DFT results

1. VMoTaO6 in P4_2nm, #102: DFT (PBEsol) (remark: not the ground state) DOS near E_F (about ±0.4 eV) 0.484 states/eV per atom, spin polarization near E_F 58.64 %, max. atomic spin moment m_s 1.478 Bohr magnetons
2. TaRuNiZn in F-43m, #216: HISS theoretical electronic band gap 0.0 eV
3. La2Cd4Zn2GaSn in C222, #21, on the lattice of La2Au4Zn2GaSn: LAK DOS near E_F (about ±0.2 eV) 0.316 states/eV per atom
4. La2Y3LiS8 in P1: DFT (PBEsol) harmonic mean of the directional hole effective masses 0.948 mₑ, shear modulus (VRH average) 39.34 GPa, Young's modulus E in the Hill approximation 100.5 GPa, highest Gamma-point phonon wavenumber of the calculated cell 308.9 1/cm, polycrystalline Poisson's ratio ν (Hill average) 0.277, longitudinal wave speed c_L in a polycrystal 5.261 km s⁻¹